Computed values

CaGaSi (Pmmm, No. 47), fixed SrGaSi cell / optPBE-vdW / near-Fermi-level density of states (DOS, window half-width ≈ 0.2 eV): 0.411 states/eV per atom
ZrTa (P4/nmm, No. 129) / rev-vdW-DF2 / near-Fermi-level density of states (DOS, window half-width ≈ 0.2 eV): 1.340 states/eV per atom / mean Fermi velocity ⟨v_F⟩: 3.982 10⁵ m/s
LuIr (P63/mmc, No. 194), +2.4% axial strain along [0001] at fixed cross-section / N12 / near-Fermi-level density of states (DOS, window half-width ≈ 0.2 eV): 1.004 states/eV per atom / mean Fermi velocity ⟨v_F⟩: 3.202 10⁵ m/s / strain energy per atom: 6.631 meV/atom / axial stress under uniaxial loading (tensile positive): 4.211 GPa
TiTa2CN2 (P3m1) / DFT (r2SCAN) / near-Fermi-level density of states (DOS, window half-width ≈ 0.2 eV): 0.442 states/eV per atom / spin polarization near the Fermi level: 20.36 % / largest single-site spin moment (m_max): 0.417 μ_B
MgCu2Zn2O5 (R3m), on the lattice of MgCd2Zn2O5 / DFT (PBEsol) / near-Fermi-level density of states (DOS, window half-width ≈ 0.2 eV): 0.723 states/eV per atom
Ti2Rh4SiGe (Cmmm) / DFT-LDA / near-Fermi-level density of states (DOS, window half-width ≈ 0.2 eV): 0.487 states/eV per atom
AgCuSi (P-6m2, No. 187) / r²SCAN+D3(BJ) / near-Fermi-level density of states (DOS, window half-width ≈ 0.2 eV): 0.275 states/eV per atom / mean Fermi velocity ⟨v_F⟩: 8.594 10⁵ m/s
BaCaSb (P4/nmm, No. 129) / hybrid DFT (HSE06) / near-Fermi-level density of states (DOS, window half-width ≈ 0.2 eV): 1.334 states/eV per atom
Pt2CdCu (P4mm), on the lattice of Pt2AuCu / DFT (PBEsol) / near-Fermi-level density of states (DOS, window half-width ≈ 0.2 eV): 0.485 states/eV per atom / mean Fermi velocity ⟨v_F⟩: 6.764 10⁵ m/s / Drude plasma energy ħω_p averaged over directions: 6.654 eV / intraband plasma energy for polarisation parallel to the basal plane: 7.075 eV / intraband plasma frequency ω_p (E ∥ c): 5.721 eV / ρ × λ (directional average): 8.399 10⁻¹⁶ Ω m²
CoTeI (Pmmn, No. 59), uniaxial strain ε = +0.8% along [100] / rVV10 / near-Fermi-level density of states (DOS, window half-width ≈ 0.2 eV): 0.517 states/eV per atom / strain energy per atom: 0.561 meV/atom / axial stress under uniaxial loading (tensile positive): 0.819 GPa
LaPtSn (P-6m2, No. 187), -1.2% biaxial strain parallel to (11-20) / DFT (r2SCAN) / near-Fermi-level density of states (DOS, window half-width ≈ 0.2 eV): 0.427 states/eV per atom / mean Fermi velocity ⟨v_F⟩: 4.919 10⁵ m/s / strain energy per atom: 1.715 meV/atom / mean in-plane stress σ_∥ (positive = tensile): -0.955 GPa
Ba2Zn3Si (P-6m2, No. 187) / DFT (r2SCAN) / near-Fermi-level density of states (DOS, window half-width ≈ 0.2 eV): 0.492 states/eV per atom / Drude plasma energy ħω_p averaged over directions: 3.649 eV / intraband plasma energy for polarisation parallel to the basal plane: 4.293 eV / intraband plasma frequency ω_p (E ∥ c): 1.756 eV / ρ × λ (directional average): 22.63 10⁻¹⁶ Ω m² / ρ_0λ within the basal plane: 17.28 10⁻¹⁶ Ω m²
HfPt2Cu (I4/mmm, No. 139) / hybrid DFT (HSE06) / near-Fermi-level density of states (DOS, window half-width ≈ 0.2 eV): 0.298 states/eV per atom / mean Fermi velocity ⟨v_F⟩: 7.077 10⁵ m/s
Pd2AgAs (Fm-3m, No. 225) / rVV10 / near-Fermi-level density of states (DOS, window half-width ≈ 0.2 eV): 0.468 states/eV per atom / mean Fermi velocity ⟨v_F⟩: 5.878 10⁵ m/s
cobalt monosilicide (Pnma, No. 62), +2.4% (001) biaxial strain, out-of-plane dimension fixed / hybrid DFT (HSE06) / near-Fermi-level density of states (DOS, window half-width ≈ 0.2 eV): 0.232 states/eV per atom / strain energy per atom: 19.42 meV/atom / mean in-plane stress σ_∥ (positive = tensile): 10.97 GPa
Ca2IrSi (Amm2, No. 38) / DFT (PBEsol) / near-Fermi-level density of states (DOS, window half-width ≈ 0.2 eV): 0.537 states/eV per atom / mean Fermi velocity ⟨v_F⟩: 3.790 10⁵ m/s / arithmetic mean of the Voigt and Reuss shear moduli: 24.17 GPa / VRH Young's modulus: 63.35 GPa / Drude plasma energy ħω_p averaged over directions: 3.451 eV / ρ × λ (directional average): 19.60 10⁻¹⁶ Ω m²
Sr2Fe3O5 (Cmmm, No. 65) / DFT (r2SCAN) / near-Fermi-level density of states (DOS, window half-width ≈ 0.2 eV): 0.206 states/eV per atom / spin polarization near the Fermi level: -63.23 % / largest single-site spin moment (m_max): 3.405 μ_B
HfRuRhGa (F-43m, No. 216), +4.5% biaxial strain parallel to (001) / hybrid DFT (HSE06) / near-Fermi-level density of states (DOS, window half-width ≈ 0.2 eV): 0.078 states/eV per atom / strain energy per atom: 72.18 meV/atom / mean in-plane stress σ_∥ (positive = tensile): 16.24 GPa
TaVTi4Ga2 (I4/mmm, No. 139), +2% (001) biaxial strain, out-of-plane dimension fixed / DFT (PBEsol) / near-Fermi-level density of states (DOS, window half-width ≈ 0.2 eV): 1.266 states/eV per atom / spin polarization near the Fermi level: -12.62 % / largest single-site spin moment (m_max): 1.020 μ_B / strain energy per atom: 10.65 meV/atom / mean in-plane stress σ_∥ (positive = tensile): 5.327 GPa
hafnium digermanide (Fddd, No. 70) / DFT-LDA / near-Fermi-level density of states (DOS, window half-width ≈ 0.2 eV): 0.335 states/eV per atom
Ru3ZnAl4 (Pmmm, No. 47) / DFT (r2SCAN) / near-Fermi-level density of states (DOS, window half-width ≈ 0.2 eV): 0.307 states/eV per atom
LaTiAu2Zn (I-4m2, No. 119) / OFR2 / near-Fermi-level density of states (DOS, window half-width ≈ 0.2 eV): 0.962 states/eV per atom
Sc2RuIr (P4/mmm, No. 123) / HSEsol / near-Fermi-level density of states (DOS, window half-width ≈ 0.2 eV): 0.349 states/eV per atom / mean Fermi velocity ⟨v_F⟩: 8.147 10⁵ m/s
YZn2Si (Amm2, No. 38) / DFT-LDA / near-Fermi-level density of states (DOS, window half-width ≈ 0.2 eV): 0.324 states/eV per atom
MgRhZn (I4mm) / hybrid DFT (HSE06) / near-Fermi-level density of states (DOS, window half-width ≈ 0.2 eV): 0.208 states/eV per atom / mean Fermi velocity ⟨v_F⟩: 9.517 10⁵ m/s
ScPtGa (P-6m2, No. 187) / LAK / near-Fermi-level density of states (DOS, window half-width ≈ 0.2 eV): 0.522 states/eV per atom / mean Fermi velocity ⟨v_F⟩: 4.687 10⁵ m/s
Na2HgTe2 (P21/m, No. 11), fixed In2HgTe2 cell / DFT (r2SCAN) / near-Fermi-level density of states (DOS, window half-width ≈ 0.2 eV): 0.618 states/eV per atom
Mg2La3Ag (P4/mmm, No. 123) / DFT (r2SCAN) / near-Fermi-level density of states (DOS, window half-width ≈ 0.2 eV): 0.962 states/eV per atom / Drude plasma energy ħω_p averaged over directions: 3.260 eV / intraband plasma energy for polarisation parallel to the basal plane: 3.428 eV / intraband plasma frequency ω_p (E ∥ c): 2.895 eV / ρ × λ (directional average): 19.44 10⁻¹⁶ Ω m² / ρ_0λ within the basal plane: 17.08 10⁻¹⁶ Ω m²
NbNiSi (P-62m, No. 189) / r²SCAN+rVV10+SOC / near-Fermi-level density of states (DOS, window half-width ≈ 0.2 eV): 0.745 states/eV per atom
Nb3Se2Te4 (P3m1, No. 156) / r²SCAN+rVV10 / near-Fermi-level density of states (DOS, window half-width ≈ 0.2 eV): 0.997 states/eV per atom
Mg2Rh4GaSi (P4/mmm) / vdW-DF3-opt2 / near-Fermi-level density of states (DOS, window half-width ≈ 0.2 eV): 0.185 states/eV per atom
Cd4SSe2Te (R3m, No. 160) / TM / near-Fermi-level density of states (DOS, window half-width ≈ 0.2 eV): 0.149 states/eV per atom